First-principles data

## TaInSr$_{2}$O$_{6}$ (R3)
r2SCAN meta-GGA results
net magnetization: 0.00 Bohr magnetons per atom

## BiCeSrKO$_{6}$ (F$\bar{4}$3m)
r2SCAN meta-GGA results
net magnetization: 0.00 Bohr magnetons per atom

## Au$_{3}$Cs$_{4}$F$_{13}$ (I$\bar{4}$m2)
r2SCAN meta-GGA results
net magnetization: 0.00 Bohr magnetons per atom

## Fe$_{2}$CuKO$_{4}$ (P2$_{1}$)
r2SCAN meta-GGA results
net magnetization: 0.00 Bohr magnetons per atom

## C15 Ir$_{2}$Y
r2SCAN meta-GGA results
net magnetization: 0.00 Bohr magnetons per atom

## FeBaO$_{2}$ (Cmcm)
r²SCAN+U results
net magnetization: 0.00 Bohr magnetons per atom

## Mg$_{3}$Ba$_{2}$As$_{2}$Te$_{2}$ (P2/m)
r²SCAN+rVV10 results
net magnetization: 0.00 Bohr magnetons per atom

## PtPdSi (P$\bar{6}$2m)
DFT (PBE) results
net magnetization: 0.00 Bohr magnetons per atom